| Formula | Space group | Method | Calculated energy gap [eV] |
|---|---|---|---|
| Bi2 C1 Mo2 | P6₃/mmc | r²SCAN | 0.00 |
| O7 Sn2 Te1 | P1̄ | HSE | 2.48 |